rhombohedral PtNi₃(101̄0) slab (R3̄m), 4.5 Å film by HISS => work function 4.6 eV
orthorhombic Ti₃TaW₄(100) slab (Cmm2), 6.3 Å film by HISS => work function 3.8 eV
monoclinic InGa₂P₃ (C2) by HISS+SOC => calculated band gap 2.5 eV
VN (I41md), (110) surface, 5.6 Å film by DFT-LDA => work function 3.7 eV [expt.: VN (Fm-3m): work function 3.56 eV]